Within r2SCAN+rVV10, antipolar o-Hf₀.₅Zr₀.₅O₂ (Pbca) with Ce substituted at 6.25% of the cation sites (clamped to the polar phase's (001) plane at -3% biaxial strain, in its own lowest orientation, one quasi-random Hf15Zr15Ce2O64 cell) is found to have an effective coordination number of oxygen of 3.4 and a mean bond length around O of 2.140 angstrom.
The etch step (*O)3GeF + H2O(g) → (*O)2GeF(OH) + *OH (H2O breaking the Ge-O back bond; Ge in place of the reacting Si atom) on α-cristobalite SiO2(101) with 4.9 single silanols per nm² (1.63 nm² cell) was studied in r2SCAN+rVV10 (remark: charges from the smooth valence density), where its atoms-in-molecules charge on the reacting germanium atom in the transition structure equals 2.60 e and its atoms-in-molecules charge on the reacting hydrogen atom in the transition structure equals 0.65 e.
an added oxygen atom in amorphous Ta₃₆Si₁₄N₅₀ (mean over cells, most stable site half filled in equilibrium with ideal triplet O2 gas) was studied in r2SCAN (remark: not checked against measurements; the glass itself settled at a site, which makes this unsure; a cell of the glass isn't fully settled; a learned potential made the glass), where its decadic logarithm of the 25 °C gas pressure in bars equals -131.7, its decadic logarithm of the 100 °C gas pressure in bars equals -103.3 and its decadic logarithm of the 400 °C gas pressure in bars equals -53.0.
Sc_Al–O_N pair at the 180° (112̄0) domain wall in wurtzite AlN (the armchair inversion boundary, charge +1, defect at (0.333, 0.667, 0) and (0.333, 0.667, -0.5) of the non-polar parent's cell, one defect per 107 Å² of wall) was studied in r2SCAN+rVV10, where its shortest bond length of O in the energetically favored domain equals 1.93 angstrom and its net Bader charge of O in the lower-energy domain equals -1.72 e.
Within transition-state theory on r2SCAN+rVV10, the reaction Mo(CO)6 → MoC6O6(NH2)* (in which the surface's Si-N bond parts, with what it took from the surface in brackets) on amorphous Si3N4 with 4.3 NH2 and 4.3 NH per nm² (1.16 nm² cell, gas at 10 Pa) (remark: this method missed its lab check on sticking probabilities; its edge-sharing tetrahedra may be unusually reactive; one patch of a glass that a learned potential made; the product can fall back, so it assumes a further step that takes 1 s; the slab has a lower form; with estimated vibrations) is found to have a log10 of the net rate per site in s⁻¹ at 150 °C, ignoring competing reactions of -13.0, a log10 of the net rate per site in s⁻¹ at 250 °C, ignoring competing reactions of -10.6, a log10 of the net rate per site in s⁻¹ at 350 °C, ignoring competing reactions of -9.1 and a log10 of the net rate per site in s⁻¹ at 450 °C, ignoring competing reactions of -9.4.
the binding of C₆H₄O₂²⁻ to [La(H₂O)₉]³⁺ in water to give [La(C₆H₄O₂)(H₂O)₇]⁺ and 2 H₂O (ligand, in any protonation state: catecholate) was studied in ωB97M-V/SMD//B3LYP-D4 with no outer waters (remark: this method missed its lab check; the method's mean absolute error on like measurements is 8.1 log units), where its common logarithm of the equilibrium binding constant at 25 °C equals 19.9 and its standard Gibbs free energy change for the reaction at 25 °C equals -113.6 kJ mol⁻¹.
the reaction Al(acac)* → Al* + acac* on Al/Ni-terminated NiAl(110) (acac: acetylacetonate) was studied in rev-vdW-DF2, where its stretched Al-O bond length in the TS geometry (bond breaking) equals 2.63 angstrom, its magnitude of the imaginary vibrational wavenumber at the saddle point, slab kept rigid equals 85 cm-1, its q_Bader(ads) at the TS equals -0.36 e and its E_ZPE(TS) − E_ZPE(IS) equals -0.06 eV.
Within HSE06, Fe on Si's site in Si2N2O in Cmc21 (in its lowest form at each charge) (remark: the supercell may bias an open shell's anisotropy; not checked against measurements) is found to have a CTL (-1/-2) referenced to the valence band edge, cell volume changed hydrostatically by -1.5% of 4.696 eV, a CTL (-1/-2) referenced to the valence band edge, cell volume changed hydrostatically by +1.5% of 4.590 eV, a CTL (-1/-2) referenced to the valence band edge, -2% in-plane biaxial strain on (001) of 4.785 eV, a CTL (-1/-2) referenced to the valence band edge, +2% in-plane biaxial strain on (001) of 4.504 eV, a CTL (-1/-2) referenced to the valence band edge at -1% strain, uniaxial loading along [100] of 4.687 eV and a CTL (-1/-2) referenced to the valence band edge at +1% strain, uniaxial loading along [100] of 4.592 eV.
Arsenic incorporated on the hafnium sublattice in ordered Hf₀.₅Zr₀.₅O₂ in Cmmm, orthorhombic was studied in DD-RSH-CAM (remark: this method missed its lab check), where its trap level Et − Ev (+/−) equals 3.52 eV and its trap depth Ec − Et (+/−) equals 2.93 eV.
An In atom (bonded to 5 O; 2.78 Å from the defect) at interstitial H (charge -1; as H on metal; nearest metals Zn at 1.7 Å, In at 1.8 Å, Zn at 2.8 Å, In at 2.8 Å and Ga at 2.9 Å) in glassy InGaZnO₄ was studied in r2SCAN (remark: not checked against measurements; a learned potential made the glass; usually not the lowest form at this charge; without the cell's charged background, about 0.2 eV higher per unit of positive charge; with the core hole its sign may differ), where its initial-state In 1s core-level shift (CLS) from the mean In binding energy in the defect-free film equals -0.10 eV and its initial-state contribution to the In 1s binding energy shift, referenced to the same atom with no defect present equals -0.06 eV.
Within HISS, lithium in an interstitial position in baddeleyite-type hafnium dioxide (net spin 0 μB at charge +1 and 1 μB at charge 0) (remark: one charge is never the lowest (negative U); from an extrapolated curve; such values missed their lab check) is found to have a relaxation energy in charge state 0, from the equilibrium geometry of charge state +1 of 0.91 eV and a mean number of phonons emitted (Huang–Rhys factor) on relaxing in charge state 0 from the charge +1 geometry of 24.
Within r2SCAN, sodium interstitial in amorphous Ta₅₀Si₂₀N₃₀ (relaxed from the largest voids, mean over sites) (remark: a learned potential made the glass) is found to have a Bader effective charge of Na at its stable site, positive for electron loss of 0.79 e, a QTAIM atomic volume of Na at the equilibrium position of 7.0 Å3, a Na magmom, relaxed site of 0.0 Bohr magnetons and a nearest-neighbor distance of Na in the relaxed structure of 2.27 angstrom.